Crystal	Symmetry	System	Functional	Remark	Result	experiment
L10 PdMn	P4/mmm	under +3% shear between [100] and [001]	SCAN	-	density of states within about 0.4 eV of the Fermi level 0.337 states/eV per atom; largest spin moment on one atom 4.122 μB	unstrained PdMn (CuAuI type, P4/mmm): ordered moment = 4.4 μB (for Mn, 298 K, neutron diffraction)
Mo3ReS8	Imm2	+2.4% uniaxial strain along [100], other dimensions held	LDA	doubtful	density of states within about 0.4 eV of the Fermi level 0.257 states/eV per atom	-